Computed values

Crystal, Symmetry, Method, Volume [Å³ per atom]
Sn2LaBi3Pb2O12, "R3, No. 146", MACE-MPA-0+D3(BJ) (machine-learned potential), 16.1
SrS2, C2/c, r²SCAN, 25.7